{"compound": "diffusion of the pair of substitutional P and a vacancy on Al sites in bulk CsCl-type IrAl", "method": "PBEsol", "remark": "not checked against measurements", "activation barrier for migration [eV]": 2.56}
{"compound": "W2C", "space_group": "P-31m", "system": "Os migration by the interstitial mechanism", "method": "PBEsol on r²SCAN geometries", "remark": "not checked against measurements", "migration barrier within the (001) plane [eV]": 0.52, "migration barrier in all three dimensions [eV]": 1.86, "solution energy at the highest saddle point, relative to bulk Os [eV]": 6.62}
{"compound": "gallium phosphide", "system": "diffusion of interstitial gold, path: the lowest for long-range travel, charge +1", "method": "r2SCAN", "remark": "not checked against measurements", "migration energy ΔE_m [eV]": 0.51}
{"compound": "niobium diboride", "space_group": "P6/mmm", "system": "diffusion of interstitial titanium", "method": "optB86b-vdW on r²SCAN geometries", "remark": "not checked against measurements", "migration barrier within the (001) plane [eV]": 1.03, "migration barrier in all three dimensions [eV]": 1.45, "solution energy at the highest saddle point, relative to bulk Ti [eV]": 10.09, "true interstitial energy above the ground-state configuration on a host lattice site [eV]": 0.47, "interstitial migration energy E_m along a path that never takes a substitutional site [eV]": 0.58}
{"compound": "BN", "space_group": "F-43m", "system": "Ni migration by the interstitial mechanism, path: the lowest for long-range travel, charge +2", "method": "PBEsol", "remark": "not checked against measurements", "migration energy ΔE_m [eV]": 1.05}
{"compound": "zinc-blende InP", "space_group": "F-43m", "system": "Ca migration by the interstitial mechanism, path: the lowest for long-range travel, charge +2", "method": "r2SCAN", "migration energy ΔE_m [eV]": 1.35}
{"compound": "rhodium aluminide", "space_group": "Pm-3m", "system": "vacancy-assisted nickel migration, substitutional on the Al site, paired with V_Al", "method": "PBEsol on r²SCAN geometries", "remark": "not checked against measurements; activation energies built on it missed their lab check", "migration barrier in all three dimensions [eV]": 2.88, "highest saddle-point energy for solute jumps, relative to the most stable solute–vacancy pair [eV]": 2.88}
{"compound": "tungsten mononitride", "space_group": "Pm-3m", "system": "diffusion of interstitial tantalum", "method": "RPBE on r²SCAN geometries", "remark": "not checked against measurements", "diffusion barrier along [001] [eV]": 7.33, "upper bound on the migration barrier for three-dimensional diffusion [eV]": 7.34, "solution energy at the highest saddle point, relative to bulk Ta [eV]": 6.95}
{"compound": "Ru2Al3", "space_group": "I4/mmm", "system": "vacancy-assisted gallium migration, substitutional on the Al site, paired with V_Al", "method": "RPBE on r²SCAN geometries", "remark": "not checked against measurements; an upper bound; activation energies built on it missed their lab check", "migration barrier within the (001) plane [eV]": 0.82, "upper bound on the migration barrier for three-dimensional diffusion [eV]": 3.09, "highest saddle-point energy for solute jumps, relative to the most stable solute–vacancy pair [eV]": 0.56}
{"compound": "V2N", "space_group": "P-31m", "system": "Ge migration by the interstitial mechanism", "method": "PBEsol on r²SCAN geometries", "remark": "not checked against measurements", "migration barrier within the (001) plane [eV]": 1.78, "migration barrier in all three dimensions [eV]": 2.78, "solution energy at the highest saddle point, relative to bulk Ge [eV]": 6.62}
{"compound": "molybdenum disilicide", "space_group": "I4/mmm", "system": "vacancy-assisted scandium migration, substitutional on the Mo site, paired with V_Mo", "method": "RPBE on r²SCAN geometries", "remark": "not checked against measurements; an upper bound; activation energies built on it missed their lab check", "migration barrier within the (001) plane [eV]": 5.78, "upper bound on the migration barrier for three-dimensional diffusion [eV]": 8.24, "highest saddle-point energy for solute jumps, relative to the most stable solute–vacancy pair [eV]": 2.95}
{"compound": "hafnium diboride", "space_group": "P6/mmm", "system": "vacancy-assisted chromium migration, substitutional on the Hf site, paired with V_Hf", "method": "optB86b-vdW on r²SCAN geometries", "remark": "not checked against measurements; activation energies built on it missed their lab check", "migration barrier within the (001) plane [eV]": 5.53, "upper bound on the migration barrier for three-dimensional diffusion [eV]": 8.70, "highest saddle-point energy for solute jumps, relative to the most stable solute–vacancy pair [eV]": 3.78}
{"compound": "Ni2Si", "space_group": "Pnma", "system": "Be migration by the vacancy mechanism, on Ni's site, paired with a vacancy of Ni, axes b < a < c", "method": "PBEsol on r²SCAN geometries", "remark": "not checked against measurements; activation energies built on it missed their lab check", "diffusion barrier along [010] [eV]": 1.32, "upper bound on E_m for in-plane migration in (001) [eV]": 1.57, "upper bound on the migration barrier for three-dimensional diffusion [eV]": 1.57, "highest saddle-point energy for solute jumps, relative to the most stable solute–vacancy pair [eV]": 1.21}
{"compound": "O-vacancy diffusion along the (011) twin boundary in m-HfO2", "system": "in the +2 charge state", "method": "PBEsol", "remark": "the same calculation in r2SCAN missed its lab check; no finite-size charge correction; the two grains differ in potential", "diffusion barrier along [100] [eV]": 1.73, "E_a for in-plane migration perpendicular to [100] [eV]": 1.73, "excess migration barrier over bulk for the easiest direction [eV]": 0.96}
{"compound": "TiSi2", "space_group": "Cmcm", "system": "La migration by the vacancy mechanism, on Si's site, paired with a vacancy of Si, axes a < c < b", "method": "RPBE on r²SCAN geometries", "remark": "not checked against measurements; activation energies built on it missed their lab check", "diffusion barrier along [100] [eV]": 2.28, "upper bound on E_m for in-plane migration in (010) [eV]": 2.37, "upper bound on the migration barrier for three-dimensional diffusion [eV]": 3.62, "highest saddle-point energy for solute jumps, relative to the most stable solute–vacancy pair [eV]": 2.28}
{"compound": "zirconium diboride", "space_group": "P6/mmm", "system": "vacancy-assisted manganese migration, substitutional on the Zr site, paired with V_Zr", "method": "PBEsol on r²SCAN geometries", "remark": "not checked against measurements; activation energies built on it missed their lab check", "migration barrier within the (001) plane [eV]": 5.07, "highest saddle-point energy for solute jumps, relative to the most stable solute–vacancy pair [eV]": 2.57}
{"compound": "diffusion of the pair of substitutional P and a vacancy on Si sites along the (114)[1-10] symmetric tilt grain boundary in C11b WSi2", "method": "RPBE", "remark": "not checked against measurements", "diffusion barrier along [1-10] [eV]": 1.25, "diffusion barrier along [22-1] [eV]": 2.42, "excess migration barrier over bulk for the easiest direction [eV]": 0.36, "migration barrier in the easiest direction minus the bulk's, plus the segregation energy [eV]": -1.18}
{"compound": "3C-silicon carbide", "system": "silicon-vacancy-assisted migration of silicon-site tellurium, path: the lowest for long-range travel, charge 0", "method": "r2SCAN", "remark": "depends on the cell's size; not checked against measurements", "migration energy ΔE_m [eV]": 5.17, "activation volume for migration (positive when the barrier increases with pressure) [Å³]": 11.7, "strain derivative of the migration barrier for biaxial strain in the (001) plane (tensile positive), minimum over orientations [meV/%]": -352, "strain derivative of the migration barrier for biaxial strain in the (001) plane (tensile positive), maximum over orientations [meV/%]": -23, "minimum strain derivative of the migration barrier over orientations, uniaxial stress along [110] (tensile strain positive) [meV/%]": -192, "(∂E_m/∂ε)_max over orientations, uniaxial stress along [110], tension positive [meV/%]": 54}
{"compound": "diffusion of the pair of substitutional Sb and a vacancy on Si sites along the (110) twin boundary in MnP-type NiSi", "method": "r2SCAN", "remark": "not checked against measurements", "diffusion barrier along [001] [eV]": 2.22, "diffusion barrier along [1-10] [eV]": 2.22, "excess migration barrier over bulk for the easiest direction [eV]": 0.74, "migration barrier in the easiest direction minus the bulk's, plus the segregation energy [eV]": -0.15}
{"compound": "MoP", "space_group": "P-6m2", "system": "Ir migration by the vacancy mechanism, on Mo's site, paired with a vacancy of Mo", "method": "r2SCAN", "remark": "not checked against measurements; a structure wasn't relaxed in its final electronic state; a saddle isn't fully relaxed; an upper bound; activation energies built on it missed their lab check", "migration barrier within the (001) plane [eV]": 3.89, "upper bound on the migration barrier for three-dimensional diffusion [eV]": 5.48, "highest saddle-point energy for solute jumps, relative to the most stable solute–vacancy pair [eV]": 1.75}
{"compound": "ScAl", "space_group": "Pm-3m", "system": "Cd migration by the vacancy mechanism, on Sc's site, paired with a vacancy of Sc", "method": "PBEsol on r²SCAN geometries", "remark": "not checked against measurements; the whole cell distorts, so it may depend on the cell's size; an upper bound; activation energies built on it missed their lab check", "migration barrier in all three dimensions [eV]": 1.56, "highest saddle-point energy for solute jumps, relative to the most stable solute–vacancy pair [eV]": 1.06}
{"compound": "hafnium", "space_group": "P63/mmc", "system": "vacancy-assisted rhodium migration, substitutional on the Hf site, paired with V_Hf", "method": "optB86b-vdW on r²SCAN geometries", "remark": "not checked against measurements", "migration barrier within the (001) plane [eV]": 0.73, "upper bound on the migration barrier for three-dimensional diffusion [eV]": 0.73, "highest saddle-point energy for solute jumps, relative to the most stable solute–vacancy pair [eV]": 0.74, "vacancy–solute binding energy, positive for attraction [eV]": 0.11}
{"compound": "TaB2", "space_group": "P6/mmm", "system": "Pd migration by the vacancy mechanism, on Ta's site, paired with a vacancy of Ta", "method": "RPBE on r²SCAN geometries", "remark": "not checked against measurements; activation energies built on it missed their lab check", "migration barrier within the (001) plane [eV]": 4.86, "upper bound on the migration barrier for three-dimensional diffusion [eV]": 7.32, "highest saddle-point energy for solute jumps, relative to the most stable solute–vacancy pair [eV]": 0.51}
{"compound": "niobium nitride", "space_group": "P-6m2", "system": "vacancy-assisted cadmium migration, substitutional on the N site, paired with V_N", "method": "r2SCAN", "remark": "not checked against measurements; an upper bound; a structure wasn't relaxed in its final electronic state; activation energies built on it missed their lab check", "migration barrier within the (001) plane [eV]": 3.06, "upper bound on the migration barrier for three-dimensional diffusion [eV]": 4.28, "highest saddle-point energy for solute jumps, relative to the most stable solute–vacancy pair [eV]": 1.19}
{"compound": "diffusion of the Al self-interstitial in bulk NiAl", "method": "PBEsol", "remark": "the same calculation in r2SCAN missed its lab check; the defect's lowest form includes an antisite, and might come apart", "activation barrier for migration [eV]": 0.33}
{"compound": "IrO2", "space_group": "P42/mnm", "system": "Si migration by the interstitial mechanism", "method": "PBEsol on r²SCAN geometries", "remark": "not checked against measurements", "diffusion barrier along [001] [eV]": 0.92, "migration barrier in all three dimensions [eV]": 1.29, "solution energy at the highest saddle point, relative to bulk Si [eV]": 1.97}
{"compound": "OsAl", "space_group": "Pm-3m", "system": "vacancy-assisted beryllium migration, substitutional on the Os site, paired with V_Os", "method": "RPBE on r²SCAN geometries", "remark": "not checked against measurements; an upper bound; activation energies built on it missed their lab check", "migration barrier in all three dimensions [eV]": 2.68, "highest saddle-point energy for solute jumps, relative to the most stable solute–vacancy pair [eV]": 2.34}
{"compound": "Nb4N3", "space_group": "I4/mmm", "system": "diffusion of interstitial iron", "method": "PBEsol on r²SCAN geometries", "remark": "not checked against measurements", "migration barrier in all three dimensions [eV]": 3.14, "solution energy at the highest saddle point, relative to bulk Fe [eV]": 6.08}
{"compound": "Ta2AlC", "space_group": "P63/mmc", "system": "diffusion of interstitial titanium", "method": "PBEsol on r²SCAN geometries", "remark": "not checked against measurements; a lower, disordered structure isn't counted; a lower resting form isn't counted", "migration barrier within the (001) plane [eV]": 0.94, "solution energy at the highest saddle point, relative to bulk Ti [eV]": 3.41}
{"compound": "Ti2CN", "space_group": "I41/amd", "system": "diffusion of interstitial manganese, alloy with an ordered atomic arrangement", "method": "RPBE on r²SCAN geometries", "remark": "not checked against measurements", "diffusion barrier along [100] [eV]": 0.22, "migration barrier in all three dimensions [eV]": 0.96, "solution energy at the highest saddle point, relative to bulk Mn [eV]": 6.38}
{"compound": "vanadium nitride", "space_group": "P-6m2", "system": "vacancy-assisted silver migration, on the V sublattice, in a pair with one V vacancy", "method": "optB86b-vdW on r²SCAN geometries", "remark": "not checked against measurements; a structure wasn't relaxed in its final electronic state; activation energies built on it missed their lab check", "migration barrier within the (001) plane [eV]": 2.75, "upper bound on the migration barrier for three-dimensional diffusion [eV]": 2.92, "highest saddle-point energy for solute jumps, relative to the most stable solute–vacancy pair [eV]": 1.73}
{"compound": "magnesium oxide", "system": "diffusion of interstitial zinc, path: the lowest for long-range travel, charge 0", "method": "PBEsol", "remark": "not checked against measurements", "migration energy ΔE_m [eV]": 0.87, "activation volume for migration (positive when the barrier increases with pressure) [Å³]": 3.0, "strain derivative of the migration barrier for biaxial strain in the (001) plane (tensile positive), minimum over orientations [meV/%]": -53, "strain derivative of the migration barrier for biaxial strain in the (001) plane (tensile positive), maximum over orientations [meV/%]": -16, "minimum strain derivative of the migration barrier over orientations, uniaxial stress along [110] (tensile strain positive) [meV/%]": -96, "(∂E_m/∂ε)_max over orientations, uniaxial stress along [110], tension positive [meV/%]": 46}